Simulation summary

amorphous InGaZnO4 generated with a cooling rate of 3 K/ps, O vacancy (charge +1; the missing O was bonded to 1 In, 1 Ga and 2 Zn; nearest metals In at 1.7 Å, Ga at 2.0 Å, Zn at 2.3 Å, Zn at 2.6 Å and Ga at 3.5 Å) by HSE06 on r2SCAN geometries (remark: not checked against measurements; a learned potential made the glass; this form is never the stable one in HSE06) -> standard deviation of the whole ESR pattern from In, Ga and H hyperfine splittings 670.0 mT, standard deviation of the whole ESR pattern from In, Ga and H hyperfine splittings (without the nucleus that adds most) 6.8 mT, participation ratio of the spin (as a share of a cell of about 170 atoms) 0.023
amorphous In-Ga-Zn oxide (In:Ga:Zn = 1:1:2), O vacancy holding one H (charge 0; as H on metal; the missing O was bonded to 1 In and 3 Zn; nearest metals Zn at 1.7 Å, In at 1.9 Å, Zn at 2.1 Å, Zn at 2.6 Å and Zn at 3.5 Å) by LAK on r2SCAN geometries (remark: not checked against measurements; a learned potential made the glass; it may ionize in a larger cell; this form is never the stable one in HSE06) -> standard deviation of the whole ESR pattern from In, Ga and H hyperfine splittings 640.2 mT, standard deviation of the whole ESR pattern from In, Ga and H hyperfine splittings (without the nucleus that adds most) 17.6 mT, participation ratio of the spin (as a share of a cell of about 160 atoms) 0.035
amorphous mixed oxide of indium, gallium and zinc in the atomic proportions 1:2:1, O vacancy holding one H (charge 0; as H on metal; the missing O was bonded to 2 In and 1 Ga; nearest metals Zn at 1.7 Å, Ga at 1.9 Å, In at 2.4 Å, In at 2.5 Å and In at 3.8 Å) by HSE06 on r2SCAN geometries (remark: not checked against measurements; a learned potential made the glass; it may ionize in a larger cell; this form is never the stable one in HSE06) -> standard deviation of the whole ESR pattern from In, Ga and H hyperfine splittings 229.9 mT, standard deviation of the whole ESR pattern from In, Ga and H hyperfine splittings (without the nucleus that adds most) 105.3 mT, participation ratio of the spin (as a share of a cell of about 170 atoms) 0.036
amorphous mixed oxide of indium, gallium and zinc in the atomic proportions 1:3:6, O vacancy (charge +1; the missing O was bonded to 1 Ga and 3 Zn; nearest metals Ga at 1.7 Å, Zn at 2.1 Å, Zn at 2.4 Å, Zn at 2.7 Å and Zn at 3.3 Å) by LAK on r2SCAN geometries (remark: not checked against measurements; a learned potential made the glass; this form is never the stable one in HSE06) -> standard deviation of the whole ESR pattern from In, Ga and H hyperfine splittings 116.7 mT, standard deviation of the whole ESR pattern from In, Ga and H hyperfine splittings (without the nucleus that adds most) 11.8 mT, participation ratio of the spin (as a share of a cell of about 150 atoms) 0.039
In-Zn-O in the amorphous phase (In:Zn at. ratio 1:2), interstitial H (charge 0; as H on metal; nearest metals Zn at 1.7 Å, Zn at 1.8 Å, In at 2.3 Å, In at 2.7 Å and Zn at 3.5 Å) by LAK on r2SCAN geometries (remark: not checked against measurements; a learned potential made the glass; this form is never the stable one in HSE06) -> standard deviation of the whole ESR pattern from In, Ga and H hyperfine splittings 17.4 mT, standard deviation of the whole ESR pattern from In, Ga and H hyperfine splittings (without the nucleus that adds most) 10.8 mT, participation ratio of the spin (as a share of a cell of about 160 atoms) 0.055
In-Zn-O in the amorphous phase (In:Zn at. ratio 1:3), interstitial H (charge 0; as H on metal; nearest metals Zn at 1.6 Å, Zn at 1.7 Å, Zn at 2.8 Å, In at 2.9 Å and Zn at 3.4 Å) by LAK on r2SCAN geometries (remark: not checked against measurements; a learned potential made the glass; the structure isn't a minimum in HSE06; this form is never the stable one in HSE06) -> standard deviation of the whole ESR pattern from In, Ga and H hyperfine splittings 9.6 mT, standard deviation of the whole ESR pattern from In, Ga and H hyperfine splittings (without the nucleus that adds most) 7.4 mT, participation ratio of the spin (as a share of a cell of about 150 atoms) 0.086
Ga-Zn-O in the amorphous phase (Ga:Zn at. ratio 1:5), O vacancy (charge +1; the missing O was bonded to 1 Ga and 3 Zn; nearest metals Ga at 1.7 Å, Zn at 1.9 Å, Zn at 2.5 Å, Zn at 2.7 Å and Ga at 3.2 Å) by LAK on r2SCAN geometries (remark: not checked against measurements; a learned potential made the glass; this form is never the stable one in HSE06) -> standard deviation of the whole ESR pattern from In, Ga and H hyperfine splittings 83.9 mT, standard deviation of the whole ESR pattern from In, Ga and H hyperfine splittings (without the nucleus that adds most) 1.1 mT, participation ratio of the spin (as a share of a cell of about 150 atoms) 0.042